At the HSE06 ΔSCF on r2SCAN+rVV10 geometries level, a C atom (bonded to 2 N, and to Si of the surface) of intact adsorbed 1,3-dimethylimidazol-2-ylidene on am-SiO2 with a surface F concentration of 4.1 at./nm² (0.69 nm⁻² coverage) (remark: not checked against measurements; one small patch, and a learned potential made the glass; the surface is metastable, as it has a lower form) shows a core-level C 1s binding-energy shift relative to C bonded to 2 N in gaseous IMe of 2.21 eV.